Task: estimate the DFT (r2SCAN) result for Al2BC (R-3m).
Answer: density 2.48 g/cm³, energy above competing phases 386 meV/atom, cohesive energy 5.06 eV/atom and states at Fermi level 0.10 per eV per atom

Q: What does r2SCAN+rVV10 give for Na4BaBi2 (R3m)?
A: The formation energy is -0.6 eV/atom.

Q: What does DFT (r2SCAN) give for YSc2Te3 (yttrium scandium telluride) (P6_3/mmc)?
A: The volume is 27 Å³/atom.

Task: estimate the a fit to the RPA's screening (on r2SCAN's bands) result for Ba3Ag2Te4 (barium silver telluride) (Cm).
Answer: inverse range of the screening 1.16 Å⁻¹